Simulation summary

Au1 Cd3 Sr4 in P4/mmm / DFT (r2SCAN) / elastic shear modulus: 16 GPa / elastic modulus: 41 GPa
C40 tantalum disilicide, (0001)-oriented surface / BEEF-vdW, on RPBE's structures / BEEF-vdW hydrogen adsorption energy E_ads: -0.37 eV / CO adsorption energy (BEEF-vdW): -1.59 eV / difference in adsorption energies (H minus CO) at the BEEF-vdW level: 1.23 eV
Cs12 F28 Ir3 Pd1 in Immm / DFT (r2SCAN) / compression modulus: 25 GPa
Au2 In3 La1 in C2/m / DFT (r2SCAN) / ρ_calc: 10.04 g/cm3 / E_hull (compound itself excluded from the hull): 31 meV atom⁻¹ / cohesive energy (E_coh): 3.59 eV/atom / DOS at E_F: 0.31 per eV per atom
Ba1 Rb1 S4 Ta1 in Pnma / hybrid DFT (HSE06) / calculated band-gap energy: 3.4 eV
Cu1 Hf6 N4 in Cmcm / DFT (r2SCAN) / compression modulus: 223 GPa
Al3 Bi1 Ga12 P16 in I-43m, carriers: holes / HSE06 with spin-orbit coupling where it matters, averaged at 300 K, over all directions / direction-averaged hole mass from HSE06: 1.30 m_0
N1 Sc3 Sn1 in Pm-3m / DFT (r2SCAN) / elastic shear modulus: 83 GPa / elastic modulus: 201 GPa
Ba2 S6 U1 in P42/nmc / DFT (r2SCAN) / formation energy: -1.8 eV/atom
Fe7 Mn1 in I4/mmm, oxygen interstitial defect (O_i) / DFT (r2SCAN) / volume occupied by a single inserted O atom: 9.0 Å^3 / total magnetic moment of the cell with one extra O atom relative to the pristine cell: 0.78 Bohr magnetons
Cr1 Mo11 O48 W12 in Cmmm / r²SCAN+U / elastic shear modulus: 101 GPa / elastic modulus: 265 GPa
ordered In0.5Al0.5P in P-4m2, indium-site platinum (Pt_In) / r²SCAN, against HSE06's band edges / donor level below the CBM: 1.71 eV / acceptor level above the VBM: 1.13 eV / depth of the defect's deepest level from the nearer band edge: 1.13 eV
Lu1 Na1 O2 in R-3m, (10-14)-oriented surface / r²SCAN+rVV10 / γ_surf: 1.0 J m⁻²
Ba1 O3 Zn2 in Cmc21 / TASK / calculated band-gap energy: 3.4 eV
barium zirconium borate in R-3 / DFT (r2SCAN) / ρ_calc: 4.37 g/cm3 / E_hull (compound itself excluded from the hull): -23 meV atom⁻¹ / cohesive energy (E_coh): 6.89 eV/atom
wurtz-stannite Li2CdSnS4, (1 2 0)-oriented surface / r²SCAN+rVV10 / γ_surf: 0.4 J m⁻²
In4SbTe3 in I4/mmm, face: (0 0 1) / r²SCAN+rVV10, with faces that a learned potential relaxed and DFT didn't / 5 nm particle formation energy from slabs optimized with a machine learning potential rather than DFT: -0.232 eV/atom
ZrSnO3 in R-3, interstitial N / the study of a defect in HSE06 (with r²SCAN+rVV10's lattice and size correction) / E_C − E_D (HSE06): 2.76 eV / E_A − E_VBM of the defect (HSE06): 0.57 eV / HSE06 energy separation between the deepest defect level and the nearest band edge: 1.45 eV
ramsdellite-type titanium dioxide, (4 1 0)-oriented surface / r²SCAN+U / γ_surf: 1.1 J m⁻² [experiment: TiO2 (rutile, P42/mnm): mean surface energy = 2.2 J/m² (surface enthalpy)]
ordered ZnSe0.5S0.5 in P-4m2, (1 1 2)-oriented surface / the study of adsorption in HSE06+D4 (starting from r²SCAN's structures) / CO adsorption energy (HSE06+D4): -0.43 eV
Be1 Cu4 Er1 in P-6m2 / DFT (r2SCAN) / formation energy: -0.2 eV/atom
AgMg2InSe4 in Pmn21 / an optimally tuned hybrid with spin-orbit coupling / calculated band-gap energy: 2.8 eV
beta-diniobium carbide / DFT (PBEsol) / formation energy: -0.5 eV/atom [experiment: Nb2C (phase not stated): formation enthalpy = -0.67359 eV/atom (298 K)]
O24 Pb8 Ti7 V1 in Pm-3m / hybrid DFT (HSE06) / ρ_calc: 8.38 g/cm3 / E_hull (compound itself excluded from the hull): 55 meV atom⁻¹
ordered Mg0.8Zn0.2O in I4/m / DFT (r2SCAN) / compression modulus: 172 GPa
Hf1 N5 Sc4 in I4/m, (3 1 0)-oriented surface / DFT (r2SCAN) / γ_surf: 1.5 J m⁻²
Co1 Fe7 in Im-3m, helium interstitial defect (He_i) / DFT (r2SCAN) / binding energy of an extra helium atom to the host lattice: -4.31 eV / volume occupied by a single inserted He atom: 5.5 Å^3 / total magnetic moment of the cell with one extra He atom relative to the pristine cell: 0.21 Bohr magnetons
cubic spinel cadmium indate / r²SCAN+rVV10 / ρ_calc: 6.99 g/cm3 / E_hull (compound itself excluded from the hull): -8 meV atom⁻¹ / cohesive energy (E_coh): 4.30 eV/atom [experiment: density = 6.92 g/cm³ (spinel, powder)]
ordered Mg0.25Zn0.75Te in I-42m, neutral tellurium-site vacancy (V_Te), under tellurium-rich conditions / r²SCAN+rVV10 / formation energy E_f: 3.5 eV
Au1 Ca2 P1 in P21/m / r²SCAN+rVV10 / ρ_calc: 5.49 g/cm3 / E_hull (compound itself excluded from the hull): 25 meV atom⁻¹ / cohesive energy (E_coh): 4.04 eV/atom
Ge2 Ta1 Th1 in Pnma, (1 1 2)-oriented surface / r²SCAN+rVV10 / WF: 4.1 eV
β-tantalum oxynitride / DFT (PBEsol) / ρ_calc: 11.05 g/cm3 / E_hull (compound itself excluded from the hull): -74 meV atom⁻¹